{"compound": "HfZrC2", "space_group": "P-6m2", "system": "(11-20) surface, 5.0 Å film", "method": "PBEsol", "mean distance to the nearest neighbour [Å]": 2.189, "distance between the film's outermost nuclei [Å]": 3.261, "shortest distance between two atoms [Å]": 2.143}
{"compound": "B2 ScRu", "space_group": "Pm-3m", "system": "(110) surface, 9.1 Å film", "method": "PBE", "mean distance to the nearest neighbour [Å]": 2.723, "distance between the film's outermost nuclei [Å]": 6.715, "shortest distance between two atoms [Å]": 2.722}
{"compound": "trigonal In3Ga2AlP6", "space_group": "No. 156", "method": "PET-MAD-S 1.6 (machine-learned potential)", "elastic constant C44 [GPa]": 33.69, "Poisson's ratio (Hill average)": 0.273, "Vickers hardness (empirical estimate) [GPa]": 5.729}
{"compound": "rhombohedral AgAu", "space_group": "No. 166", "system": "Cu_Ag center, 1 out of 16", "method": "PBEsol", "density of states within about 0.4 eV of the Fermi level [states/eV per atom]": 0.287}
{"compound": "FeBr2 (iron(II) bromide)", "system": "Cu_Fe center in a sheet, 8.33% Cu-doped", "method": "PBEsol", "work function [eV]": 5.18}
{"compound": "orthorhombic NbPt2Si3", "space_group": "No. 26", "system": "neutral V_Si center (next to 4 Nb and 2 Pt), 24-atom supercell", "method": "PBEsol", "density of states within about 0.4 eV of the Fermi level [states/eV per atom]": 0.445}
{"compound": "La7RuPdTe2", "space_group": "Cm", "method": "PET-MAD-S 1.6 (machine-learned potential)", "bulk modulus [GPa]": 43}
{"compound": "silicon-XII", "system": "(10-10) face, 3.4 Å thick hydrogen-passivated film", "method": "PBE", "electron affinity [eV]": 2.79}